{"compound": "MoNb2Se8Ta", "space_group": "Pmm2", "method": "PET-OMat-S (machine-learned potential)", "remark": "doubtful: it includes the strain energy of another functional's geometry", "ΔEf [eV atom⁻¹]": -0.78}
{"compound": "Rb2MnBr4", "space_group": "Fmmm", "method": "revTPSS", "largest single-site spin moment (m_max) [μB]": 4.346}
{"compound": "dicobalt boride", "space_group": "I4/mcm", "system": "-1% uniaxial strain along [110]", "method": "HSE06", "remark": "doubtful: the cell isn't fully relaxed", "calculated VBM–CBM gap [eV]": 0.00, "observed": "unstrained Co2B (I4/mcm): band gap = 0 eV (a metal, no gap)"}
{"compound": "NaO4U", "space_group": "R-3m", "method": "PBEsol", "wavenumber of the lowest-lying optical phonon at the Brillouin zone centre (negative if imaginary) [cm⁻¹]": 120.4}
{"compound": "CuInO6Sn2", "space_group": "R3", "system": "-2% uniaxial strain along [11-20]", "method": "r2SCAN", "lattice parameter a [Å]": 5.412, "lattice parameter c [Å]": 14.83, "density [g/cm^3]": 6.876, "average nearest-neighbor distance ⟨dNN⟩ [Å]": 2.038, "shortest In nearest-neighbour distance [Å]": 2.128, "longest In bond length in the first coordination shell [Å]": 2.288}
{"compound": "AuPd12Sn3", "space_group": "P4/mmm", "system": "+1% uniaxial strain along [001]", "method": "SOGGA", "DOS near EF (about ±0.4 eV) [states/eV per atom]": 0.732, "strain energy Es [meV atom⁻¹]": 0.411, "applied uniaxial stress (σ > 0 for tension) [GPa]": 1.019}
{"compound": "B2FeIrY", "space_group": "I-4m2", "method": "MACE-MPA-0 (machine-learned potential)", "ΔEf [eV atom⁻¹]": -0.55}
{"compound": "CoFe", "space_group": "Cmme", "system": "+1.12% shear strain between [010] and [100]", "method": "MACE-MPA-0 (machine-learned potential)", "strain energy Es [meV atom⁻¹]": 0.612, "shear stress [GPa]": 1.512}
{"compound": "C6H12", "space_group": "P2_1/c", "system": "at 3 GPa", "method": "r2SCAN+D3(BJ)", "electron effective mass [m_0]": 1.35}
{"compound": "CsNaTa2O6", "space_group": "Amm2", "method": "SevenNet-0 (machine-learned potential)", "atomic volume [Å³ per atom]": 13.6}
{"compound": "AgLiP2Sr2", "space_group": "Pmmn", "method": "r2SCAN", "density [g/cm^3]": 4.277, "average nearest-neighbor distance ⟨dNN⟩ [Å]": 2.748}
{"compound": "Ge2Pd7Si2", "space_group": "P3m1", "method": "LAK", "remark": "doubtful: it includes the strain energy of another functional's geometry", "ΔEf [eV atom⁻¹]": -0.28}
{"compound": "Ni3Pt3Ti2", "space_group": "Pmmm", "method": "LAK", "remark": "doubtful: it includes the strain energy of another functional's geometry", "ΔEf [eV atom⁻¹]": -0.68}
{"compound": "LuSeCl", "space_group": "Pmmn", "method": "DD-r2SCANH", "calculated minimum direct band gap [eV]": 3.826}
{"compound": "In4SSeTe4", "space_group": "Cm", "method": "r2SCAN+D3(BJ)", "atomic volume [Å³ per atom]": 29.3}
{"compound": "NaSr2Fe2N3", "space_group": "C2/c", "system": "-4.5% uniaxial strain along [100]", "method": "r2SCAN", "largest single-site spin moment (m_max) [μB]": 2.698, "strain energy Es [meV atom⁻¹]": 5.681, "applied uniaxial stress (σ > 0 for tension) [GPa]": -2.319}
{"compound": "HfO6Sc2Zn", "space_group": "P-6m2", "method": "PBEsol", "atomic volume [Å³ per atom]": 12.0}
{"compound": "Cu2HgS2Se2Sn", "space_group": "C2", "method": "PBEsol", "relative energy vs. Fmm2 ordering [meV atom⁻¹]": 0.782}
{"compound": "AlCu2GaO4", "space_group": "R-3m", "method": "r2SCAN+D3(BJ)-ATM", "remark": "without LO-TO splitting", "highest-frequency Γ mode without LO–TO splitting [cm⁻¹]": 800}
{"compound": "O9Si4Sn", "space_group": "C2", "method": "r2SCAN", "hole conductivity effective mass (directional harmonic mean) [m_0]": 2.974, "isotropic shear modulus μ (Hill approximation) [GPa]": 72.09, "Young's modulus E in the Hill approximation [GPa]": 182.5, "polycrystalline Poisson's ratio ν (Hill average)": 0.266, "longitudinal sound speed in the polycrystalline material [km s⁻¹]": 7.529}
{"compound": "Co2Cu2O6Te", "space_group": "C2/m", "method": "MACE-MPA-0 (machine-learned potential)", "atomic volume [Å³ per atom]": 13.9}
{"compound": "Al2GePt2Ta", "space_group": "I4/mmm", "method": "MS0", "remark": "doubtful: it includes the strain energy of another functional's geometry", "ΔEf [eV atom⁻¹]": -0.60}
{"compound": "silicon tetrachloride", "space_group": "I-43m", "system": "at 1 GPa", "method": "LDA", "hole conductivity effective mass (directional harmonic mean) [m_0]": 1.856}
{"compound": "Ag2InSb", "space_group": "P4/mmm", "method": "AM05", "remark": "doubtful: it includes the strain energy of another functional's geometry", "ΔEf [eV atom⁻¹]": 0.17}